Calculated properties

r2SCAN meta-GGA run on a-InGaZnO4, In atom (bonded to 4 O; to 5 O without the defect; 2.29 Å from the defect) at an O vacancy (charge +2; the missing O was bonded to 2 In and 1 Zn; nearest metals In at 1.9 Å, In at 2.3 Å, Zn at 2.4 Å, Ga at 3.4 Å and Ga at 3.5 Å) (remark: such values missed their lab check, which had only other elements; a learned potential made the glass; includes a lasting rearrangement of the glass) finished: C_Q (e²qQ/h) of ¹¹⁵In = 205 MHz, quadrupole asymmetry parameter η = 0.39
LAK on r2SCAN geometries run on amorphous multicomponent oxide with In, Ga and Zn cations in a mole ratio of 3:2:1, In atom (bonded to 5 O; 3.62 Å from the defect) at interstitial H (charge -1; as H on metal; nearest metals In at 1.7 Å, In at 2.0 Å, Ga at 2.6 Å, Ga at 2.7 Å and Ga at 3.5 Å) (remark: such values missed their lab check, which had only other elements; a learned potential made the glass; usually not the lowest form at this charge) finished: C_Q (e²qQ/h) of ¹¹⁵In = -242 MHz
LAK on r2SCAN geometries run on amorphous multicomponent oxide with In, Ga and Zn cations in a mole ratio of 3:1:2, In atom (bonded to 6 O at 2.18 to 2.30 Å), defect-free, quenched sample 2 (remark: such values missed their lab check, which had only other elements; a learned potential made the glass) finished: C_Q (e²qQ/h) of ¹¹⁵In = -66 MHz
HSE06 on r2SCAN geometries run on amorphous multicomponent oxide with In, Ga and Zn cations in a mole ratio of 4:2:3, In atom (bonded to 5 O; to 6 O without the defect; 2.60 Å from the defect) at an O vacancy (charge +2; the missing O was bonded to 2 In and 2 Ga; nearest metals Ga at 2.3 Å, In at 2.3 Å, Ga at 2.6 Å, In at 2.6 Å and In at 3.4 Å) (remark: such values missed their lab check, which had only other elements; a learned potential made the glass; the sign means little, as η is near 1) finished: C_Q (e²qQ/h) of ¹¹⁵In = -321 MHz
LAK on r2SCAN geometries run on amorphous In-Ga-Zn oxide (In:Ga:Zn = 10:1:1), In atom (bonded to 6 O at 2.12 to 2.31 Å), defect-free, quenched sample 2 (remark: such values missed their lab check, which had only other elements; a learned potential made the glass) finished: C_Q (e²qQ/h) of ¹¹⁵In = 165 MHz
LAK on r2SCAN geometries run on amorphous In-Zn oxide (In:Zn = 1:1), In atom (bonded to 5 O; to 6 O without the defect; 2.56 Å from the defect) at an O vacancy holding one H (charge +1; as H on metal; the missing O was bonded to 3 In and 1 Zn; nearest metals Zn at 1.9 Å, In at 2.2 Å, In at 2.6 Å, In at 2.7 Å and Zn at 2.7 Å) (remark: such values missed their lab check, which had only other elements; a learned potential made the glass; the sign means little, as η is near 1) finished: C_Q (e²qQ/h) of ¹¹⁵In = -157 MHz
r2SCAN meta-GGA run on amorphous In-Zn oxide (In:Zn = 2:1), In atom (bonded to 6 O; 3.34 Å from the defect) at an O vacancy (charge 0; the missing O was bonded to 3 In and 1 Zn; nearest metals In at 1.7 Å, Zn at 1.8 Å, In at 2.2 Å, In at 3.0 Å and In at 3.3 Å) (remark: such values missed their lab check, which had only other elements; a learned potential made the glass; it may ionize in a larger cell) finished: C_Q (e²qQ/h) of ¹¹⁵In = 84 MHz, quadrupole asymmetry parameter η = 0.40
r2SCAN meta-GGA run on amorphous In-Ga oxide (In:Ga = 1:1), In atom (bonded to 4 O; 3.87 Å from the defect) at an O vacancy holding one H (charge +1; as H on metal; the missing O was bonded to 2 In and 1 Ga; nearest metals In at 1.8 Å, In at 2.0 Å, Ga at 2.8 Å, In at 3.6 Å and Ga at 3.7 Å) (remark: such values missed their lab check, which had only other elements; a learned potential made the glass; includes a lasting rearrangement of the glass; the sign means little, as η is near 1) finished: C_Q (e²qQ/h) of ¹¹⁵In = -285 MHz, quadrupole asymmetry parameter η = 0.95
LAK on r2SCAN geometries run on amorphous In-Ga-Zn oxide (In:Ga:Zn = 2:1:1), In atom (with a share of the trapped electrons; neighbours O at 2.16, 2.21, 2.22 and 2.34 Å; nearest metal In at 2.83 Å; 3.59 Å from the defect) at interstitial H (charge -1; as a hydroxyl; nearest metals Zn at 2.3 Å, In at 2.6 Å, In at 2.7 Å, In at 3.0 Å and In at 3.0 Å) (remark: such values missed their lab check, which had only other elements; a learned potential made the glass; it may ionize in a larger cell; metals trap two of the electrons, and in HSE06 such forms are almost never as stable as charge +1) finished: C_Q (e²qQ/h) of ¹¹⁵In = -228 MHz, quadrupole asymmetry parameter η = 0.54
HSE06 on r2SCAN geometries run on amorphous indium gallium oxide with an atomic In:Ga ratio of 2:1, In atom (bonded to 6 O; to 5 O without the defect; 3.72 Å from the defect) at an O vacancy holding one H (charge +1; as H on metal; the missing O was bonded to 1 In and 2 Ga; nearest metals Ga at 2.1 Å, Ga at 2.5 Å, In at 3.1 Å, Ga at 3.2 Å and Ga at 3.6 Å) (remark: such values missed their lab check, which had only other elements; a learned potential made the glass) finished: C_Q (e²qQ/h) of ¹¹⁵In = -201 MHz
LAK on r2SCAN geometries run on a-In2O3, In atom (bonded to 6 O; 3.56 Å from the defect) at an O vacancy holding two H (charge +2; as one H on metal and a hydroxyl; the missing O was bonded to 4 In; nearest metals In at 1.9 Å, In at 2.2 Å, In at 2.3 Å, In at 2.5 Å and In at 3.7 Å) (remark: such values missed their lab check, which had only other elements; a learned potential made the glass) finished: C_Q (e²qQ/h) of ¹¹⁵In = 138 MHz
r2SCAN meta-GGA run on amorphous indium zinc oxide with an atomic In:Zn ratio of 5:1, In atom (bonded to 5 O; 2.65 Å from the defect) at an O vacancy holding two H (charge +2; as one H on metal and a hydroxyl; the missing O was bonded to 3 In; nearest metals In at 2.1 Å, In at 2.1 Å, In at 2.3 Å, In at 3.4 Å and In at 3.6 Å) (remark: such values missed their lab check, which had only other elements; a learned potential made the glass; includes a lasting rearrangement of the glass) finished: C_Q (e²qQ/h) of ¹¹⁵In = 255 MHz, quadrupole asymmetry parameter η = 0.52
r2SCAN meta-GGA run on amorphous indium gallium oxide with an atomic In:Ga ratio of 3:1, In atom (bonded to 5 O; to 6 O without the defect; 2.49 Å from the defect) at an O vacancy holding one H (charge -1; as H on metal; the missing O was bonded to 3 In and 1 Ga; nearest metals Ga at 1.6 Å, In at 2.3 Å, In at 2.6 Å, In at 3.0 Å and In at 3.6 Å) (remark: such values missed their lab check, which had only other elements; a learned potential made the glass; it may ionize in a larger cell; metals trap two of the electrons, and in HSE06 such forms are almost never as stable as charge +1) finished: C_Q (e²qQ/h) of ¹¹⁵In = 277 MHz, quadrupole asymmetry parameter η = 0.67